Simulation summary

| crystal | space group | system | functional | result |
|---|---|---|---|---|
| Cs2Cr3S4 | Cm | - | DFT (r2SCAN) | density 3.71 g/cm³; energy above competing phases -23 meV/atom; cohesive energy 3.74 eV/atom |
| LiRhTiO4 | Pmn2_1 | spin polarisation off | DFT (r2SCAN) | formation energy -2.22 eV per atom |
| TaSCl3 | P-42_1m | - | r2SCAN+rVV10 | formation energy -1.42 eV per atom |
| LiBaAsP6 | R3 | - | DFT (r2SCAN) | magnetic moment 0.00 μB per atom |